Calculations on FePtNi$_{2}$ (Pmma, #51) (-1.2% [100] uniaxial strain) with PET-OMat-S (machine-learned potential) yield a volume per atom of 12.4 Å^3/atom.
With PET-OMat-S (machine-learned potential), we obtain for Hf$_{5}$CoSn$_{3}$ (P6$_{3}$/mcm, #193) a volume per atom of 20.6 Å^3/atom.
Calculations on Ga$_{2}$PAs (P3m1, #156) (+1.5% (0001) biaxial strain) with PBEsol yield a volume per atom of 21.8 Å^3/atom.
Calculations on Ga3AlAs3Sb (Cm) (+0.8% uniaxial strain along [001]) with PET-OMat-S (machine-learned potential) yield a volume per atom of 25.3 Å^3/atom.
Calculations on Sr2HfSnO6 (P4/mmm) with PBE yield a volume per atom of 14.0 Å^3/atom.
With PBE+D3(BJ), we obtain for BaSrO$_{20}$ (P422, #89) (+2% [110] uniaxial strain) a volume per atom of 13.7 Å^3/atom.
Calculations on Fe$_{2}$Ru$_{3}$Ni$_{3}$ (Pmmm, #47) (-2.4% [010] uniaxial strain) with PBEsol yield a volume per atom of 11.7 Å^3/atom.
With PBEsol, we obtain for Zr$_{2}$TiC (P6$_{3}$/mmc, #194) (-1.6% (0001) biaxial strain) a volume per atom of 16.5 Å^3/atom.